Calculated properties

r2SCAN+rVV10 predicts that CsScCl3 (P63/mmc) has a bare Drude plasma energy of 2.15 eV, an unscreened plasma energy (minimum over polarisation directions) of 0.76 eV, an energy of the lowest-lying plasmon of 1.97 eV, an interband transition threshold of 6.08 eV, a width of the transparent region above the plasmon frequency of 4.11 eV and a solar absorptance of an opaque sample of 77 %.
r2SCAN+rVV10 predicts that Y2Sc2BiSb (I4mm) has a bare Drude plasma energy of 2.75 eV, an unscreened plasma energy (minimum over polarisation directions) of 2.07 eV, an energy of the lowest-lying plasmon of 14.46 eV, a solar absorptance of an opaque sample of 58 %, a T_vis of a 10 nm film of 46 % and a width of the hyperbolic frequency range of 0.00 eV.
DFT (r2SCAN) predicts that La2Sn (Pnma) has a bare Drude plasma energy of 1.83 eV, an unscreened plasma energy (minimum over polarisation directions) of 1.74 eV, an energy of the lowest-lying plasmon of 12.08 eV, a −ε′/ε″ (633 nm) of 0.03, a solar absorptance of an opaque sample of 45 % and a T_vis of a 10 nm film of 26 %.
DFT (r2SCAN) predicts that Zr4NiRu (#97) has a bare Drude plasma energy of 2.92 eV, an energy of the lowest-lying plasmon of 16.56 eV, a −ε′/ε″ (633 nm) of 0.01, a solar absorptance of an opaque sample of 38 %, a T_vis of a 10 nm film of 19 % and a width of the hyperbolic frequency range of 0.00 eV.
DFT (r2SCAN) gives SrPt5Ge2 (#71) a bare Drude plasma energy of 3.93 eV, an unscreened plasma energy (minimum over polarisation directions) of 3.22 eV, an energy of the lowest-lying plasmon of 14.63 eV, a −ε′/ε″ (633 nm) of 0.05, a solar absorptance of an opaque sample of 41 % and a T_vis of a 10 nm film of 22 %.
DFT (r2SCAN) predicts that SrPdZn (#62) has a bare Drude plasma energy of 4.28 eV, an unscreened plasma energy (minimum over polarisation directions) of 3.85 eV, an energy of the lowest-lying plasmon of 6.70 eV, a −ε′/ε″ (633 nm) of 0.33, a solar absorptance of an opaque sample of 39 % and a T_vis of a 10 nm film of 31 %.
DFT (r2SCAN) gives CaNi3ZnC (P6/mmm) a bare Drude plasma energy of 2.55 eV, an unscreened plasma energy (minimum over polarisation directions) of 2.37 eV, an energy of the lowest-lying plasmon of 12.52 eV, a −ε′/ε″ (633 nm) of 0.04, a solar absorptance of an opaque sample of 46 % and a T_vis of a 10 nm film of 28 %.
DFT (r2SCAN) gives CaAu5In (I-4m2) a bare Drude plasma energy of 4.91 eV, an unscreened plasma energy (minimum over polarisation directions) of 4.62 eV, a −ε′/ε″ (633 nm) of 0.51, a solar absorptance of an opaque sample of 31 %, a T_vis of a 10 nm film of 28 % and a width of the hyperbolic frequency range of 0.00 eV.
DFT (r2SCAN) gives VCrFe6 (#200) a bare Drude plasma energy of 3.76 eV, an energy of the lowest-lying plasmon of 11.43 eV, a solar absorptance of an opaque sample of 41 %, a T_vis of a 10 nm film of 14 % and an average imaginary part of the interband relative permittivity (800–2500 nm) of 34.
DFT (r2SCAN) gives In5Ga2Sn4 (#12) a bare Drude plasma energy of 6.80 eV, an unscreened plasma energy (minimum over polarisation directions) of 6.60 eV, an energy of the lowest-lying plasmon of 12.34 eV, a −ε′/ε″ (633 nm) of 1.6, a solar absorptance of an opaque sample of 14 % and a T_vis of a 10 nm film of 12 %.
DFT (r2SCAN) gives V12Rh3Ir (#47) a bare Drude plasma energy of 3.73 eV, an unscreened plasma energy (minimum over polarisation directions) of 3.65 eV, an energy of the lowest-lying plasmon of 10.86 eV, a −ε′/ε″ (633 nm) of 0.29, a solar absorptance of an opaque sample of 33 % and a T_vis of a 10 nm film of 12 %.
DFT (r2SCAN) gives La4RuPt (C2/c) a bare Drude plasma energy of 2.13 eV, an unscreened plasma energy (minimum over polarisation directions) of 2.07 eV, an energy of the lowest-lying plasmon of 10.86 eV, a solar absorptance of an opaque sample of 47 %, a T_vis of a 10 nm film of 30 % and a width of the hyperbolic frequency range of 0.00 eV.
r2SCAN+rVV10 predicts that PbY5Te4 (#87) has a bare Drude plasma energy of 4.17 eV, an unscreened plasma energy (minimum over polarisation directions) of 3.92 eV, an energy of the lowest-lying plasmon of 1.41 eV, a width of the transparent region above the plasmon frequency of 0.00 eV, a solar absorptance of an opaque sample of 56 % and a T_vis of a 10 nm film of 44 %.
DFT (r2SCAN) gives PaTcPO (#129) a bare Drude plasma energy of 2.09 eV, an unscreened plasma energy (minimum over polarisation directions) of 0.91 eV, an energy of the lowest-lying plasmon of 18.09 eV, a −ε′/ε″ (633 nm) of 0.08, a solar absorptance of an opaque sample of 48 % and a T_vis of a 10 nm film of 30 %.
DFT (r2SCAN) gives BaMgAu2Ga (#119) a bare Drude plasma energy of 4.63 eV, an unscreened plasma energy (minimum over polarisation directions) of 3.38 eV, an energy of the lowest-lying plasmon of 9.61 eV, a −ε′/ε″ (633 nm) of 0.99, a solar absorptance of an opaque sample of 33 % and a T_vis of a 10 nm film of 37 %.
DFT (r2SCAN) gives GdCu2Si2 (I4/mmm) a bare Drude plasma energy of 4.82 eV, an unscreened plasma energy (minimum over polarisation directions) of 4.72 eV, an energy of the lowest-lying plasmon of 16.42 eV, a solar absorptance of an opaque sample of 47 %, a T_vis of a 10 nm film of 27 % and a width of the hyperbolic frequency range of 0.00 eV.
DFT (r2SCAN) predicts that HfZrIrPd (#216) has a bare Drude plasma energy of 5.26 eV, an energy of the lowest-lying plasmon of 12.57 eV, a −ε′/ε″ (633 nm) of 0.77, a solar absorptance of an opaque sample of 38 %, a T_vis of a 10 nm film of 50 % and an average imaginary part of the interband relative permittivity (800–2500 nm) of 40.
DFT (r2SCAN) gives Zr2PdZn (#139) a bare Drude plasma energy of 5.99 eV, an unscreened plasma energy (minimum over polarisation directions) of 5.54 eV, an energy of the lowest-lying plasmon of 13.96 eV, a −ε′/ε″ (633 nm) of 0.90, a solar absorptance of an opaque sample of 32 % and a T_vis of a 10 nm film of 42 %.
DFT (r2SCAN) predicts that ZrRh2 (#194) has a bare Drude plasma energy of 3.65 eV, an unscreened plasma energy (minimum over polarisation directions) of 3.21 eV, an energy of the lowest-lying plasmon of 9.98 eV, a solar absorptance of an opaque sample of 43 %, a T_vis of a 10 nm film of 11 % and a width of the hyperbolic frequency range of 0.00 eV.
DFT (r2SCAN) predicts that MgPd2Sn2 (Pmmn) has a bare Drude plasma energy of 5.47 eV, an unscreened plasma energy (minimum over polarisation directions) of 3.95 eV, an energy of the lowest-lying plasmon of 13.52 eV, a −ε′/ε″ (633 nm) of 0.46, a solar absorptance of an opaque sample of 35 % and a T_vis of a 10 nm film of 28 %.
DFT (r2SCAN) gives Cu2AgAl2 (#127) a bare Drude plasma energy of 5.67 eV, an unscreened plasma energy (minimum over polarisation directions) of 5.42 eV, an energy of the lowest-lying plasmon of 15.71 eV, a −ε′/ε″ (633 nm) of 0.52, a solar absorptance of an opaque sample of 29 % and a T_vis of a 10 nm film of 12 %.
DFT (r2SCAN) predicts that V2MoCr2 (#166) has a bare Drude plasma energy of 5.42 eV, an unscreened plasma energy (minimum over polarisation directions) of 4.97 eV, an energy of the lowest-lying plasmon of 10.89 eV, a solar absorptance of an opaque sample of 35 %, a T_vis of a 10 nm film of 13 % and a width of the hyperbolic frequency range of 0.00 eV.
DFT (r2SCAN) predicts that MgAgAu (#44) has a bare Drude plasma energy of 8.26 eV, an unscreened plasma energy (minimum over polarisation directions) of 8.02 eV, a −ε′/ε″ (633 nm) of 4.0, a solar absorptance of an opaque sample of 16 %, a T_vis of a 10 nm film of 47 % and a width of the hyperbolic frequency range of 0.00 eV.
DFT (r2SCAN) predicts that Ca2PdSn8 (#123) has a bare Drude plasma energy of 4.46 eV, an unscreened plasma energy (minimum over polarisation directions) of 4.37 eV, an energy of the lowest-lying plasmon of 13.29 eV, a −ε′/ε″ (633 nm) of 1.1, a solar absorptance of an opaque sample of 22 % and a T_vis of a 10 nm film of 18 %.
DFT (r2SCAN) predicts that Mo12Ge3Si (#47) has a bare Drude plasma energy of 5.64 eV, an unscreened plasma energy (minimum over polarisation directions) of 5.47 eV, an energy of the lowest-lying plasmon of 22.07 eV, a solar absorptance of an opaque sample of 38 %, a T_vis of a 10 nm film of 12 % and a width of the hyperbolic frequency range of 0.00 eV.
r2SCAN+rVV10 gives Ag3Te2 (#99) a bare Drude plasma energy of 3.44 eV, an unscreened plasma energy (minimum over polarisation directions) of 2.83 eV, an energy of the lowest-lying plasmon of 1.72 eV, a width of the transparent region above the plasmon frequency of 0.00 eV, a solar absorptance of an opaque sample of 57 % and a T_vis of a 10 nm film of 55 %.
DFT (r2SCAN) predicts that Sr2ScMg3Sn4 (P-4m2) has a bare Drude plasma energy of 4.31 eV, an unscreened plasma energy (minimum over polarisation directions) of 0.89 eV, an energy of the lowest-lying plasmon of 11.80 eV, a solar absorptance of an opaque sample of 49 %, a T_vis of a 10 nm film of 26 % and a width of the hyperbolic frequency range of 0.83 eV.
DFT (r2SCAN) predicts that LaHfZrIr2 (#119) has a bare Drude plasma energy of 3.56 eV, an unscreened plasma energy (minimum over polarisation directions) of 3.03 eV, an energy of the lowest-lying plasmon of 12.66 eV, a −ε′/ε″ (633 nm) of 0.05, a solar absorptance of an opaque sample of 46 % and a T_vis of a 10 nm film of 29 %.
DFT (r2SCAN) predicts that CaCu4Ag8 (#139) has a bare Drude plasma energy of 6.80 eV, an unscreened plasma energy (minimum over polarisation directions) of 6.45 eV, an energy of the lowest-lying plasmon of 7.52 eV, a −ε′/ε″ (633 nm) of 2.8, a solar absorptance of an opaque sample of 20 % and a T_vis of a 10 nm film of 48 %.
DFT (r2SCAN) gives Ir3Zn (#44) a bare Drude plasma energy of 5.66 eV, an unscreened plasma energy (minimum over polarisation directions) of 3.67 eV, a −ε′/ε″ (633 nm) of 0.21, a solar absorptance of an opaque sample of 33 %, a T_vis of a 10 nm film of 14 % and an average imaginary part of the interband relative permittivity (800–2500 nm) of 54.
DFT (r2SCAN) predicts that Y2Al3Si4 (#64) has a bare Drude plasma energy of 3.59 eV, an unscreened plasma energy (minimum over polarisation directions) of 2.08 eV, an energy of the lowest-lying plasmon of 15.90 eV, a solar absorptance of an opaque sample of 36 %, a T_vis of a 10 nm film of 12 % and a width of the hyperbolic frequency range of 0.00 eV.
DFT (r2SCAN) predicts that Ca2Ag3Zn4In (P-4m2) has a bare Drude plasma energy of 5.71 eV, an unscreened plasma energy (minimum over polarisation directions) of 3.99 eV, an energy of the lowest-lying plasmon of 10.31 eV, a −ε′/ε″ (633 nm) of 2.3, a solar absorptance of an opaque sample of 20 % and a T_vis of a 10 nm film of 40 %.